compound, space group, case, method, calculated widest gap near the Fermi level [eV], calculated gap between filled and empty levels [eV]
K2HSBr, P2_1/m, "neutral S vacancy, 40-atom host supercell", DFT-HSE06, 4.106, 4.106
K2YSbTe4, P2/m, -, DD-r2SCANH, 1.962, 1.962